First-principles data

According to r2SCAN+D3(BJ), BrF3 in Cmc21 (+1% biaxial strain in the (001) plane, other dimensions held) has a theoretical Eg of 2.52 eV.
At the r2SCAN level, LuScSi2O7 in C2/c shows a ΔEf of -3.49 eV atom⁻¹.
At the r2SCAN level, trinickel silicide in #221 (remark: doubtful) shows a D(E) averaged from about 0.2 eV below to about 0.2 eV above EF of 0.421 states/eV per atom.
According to rigid-ion Morse (force field), BST 50/50 in #123 (-2% equibiaxial strain in (110)) has a cell volume per atom of 12.1 Å³ per atom.
According to PET-MAD-S 1.6 (machine-learned potential), the copper barium gallium fluoride CuBaGaF6 in #149 has a cell volume per atom of 15.9 Å³ per atom.
At the MACE-MPA-0 (machine-learned potential) level, the barium strontium iridium oxide BaSrIrO4 in #107 (+2.4% equibiaxial strain in (001)) shows a cell volume per atom of 15.6 Å³ per atom.
At the PBEsol level, wurtzite AlN in P63mc shows an elastic constant C33 of 357.5 GPa, an elastic constant C44 of 110.8 GPa, a Poisson's ratio νH in the Hill approximation of 0.253, an empirically predicted hardness HV of 18.01 GPa, an aggregate compressional wave velocity VP of 10.54 km/s and a shear sound speed (polycrystalline) of 6.059 km/s. As measured, it has a C33 of 395 GPa (wurtzite), a C44 of 118 GPa, a Poisson's ratio of 0.25 (hexagonal, ceramic), a Vickers hardness of 12 GPa (ceramic, hot-pressed), a longitudinal speed of sound of 10127 m/s, or 10.127 km/s (wurtzite) and a transverse speed of sound of 6333 m/s (wurtzite).
According to LDA, a 2D sheet of Ge2TeSe (ε = +2% along the shortest lattice translation, zero transverse strain) (remark: doubtful: the k-points may have missed a band edge, or a crossing of bands) has a conduction band minimum below the vacuum level of 3.90 eV.
At the AM05 level, rutile VO2 in P42/mnm (remark: doubtful: it includes the strain energy of another functional's geometry) shows a ΔEf of -2.35 eV atom⁻¹. When it is measured, the formation enthalpy is -713 kJ/mol (tetragonal).
At the HSE06@PBE level, MoSSe in #187 (under +2.25% shear between [11-20] and [1-100]) shows a theoretical lowest direct band-gap energy E_dir of 1.478 eV.
According to GW (G0W0@LDA), wurtzite copper monochloride in #186 (+0.5% equibiaxial strain in (0001)) has a theoretical Eg of 1.55 eV. In experiments on unstrained CuCl (F-43m), the band gap is 3.3 eV (at the zone centre).
At the GFN1-xTB (tight binding) level, tungsten(IV) sulfide in #194 shows a lowest ω_opt(Γ) (< 0 if imaginary) of 23.71 1/cm.
According to PBEsol, the sodium germanide NaGe2 in #164 (lattice parameters set to SrGe2 values) has a D(E) averaged from about 0.2 eV below to about 0.2 eV above EF of 0.462 states/eV per atom and an avg. Fermi velocity vF of 5.116 10⁵ m/s.
According to PBE, the calcium copper oxide CaCu2O2 in #141 (-1.6% uniaxial deformation along [110]) has a cell volume per atom of 13.4 Å³ per atom.
According to PBE, In3PAsSb in #156 has an a of 4.426 Å, a c of 10.88 Å, a mass density of 5.149 g/cm³ and an avg. NN distance rNN of 2.662 Å.
At the PBEsol level, the lithium tin hydride Li4SnH4 in #87 (lattice parameters set to Li4VH4 values) (remark: doubtful) shows an avg. NN distance rNN of 1.886 Å.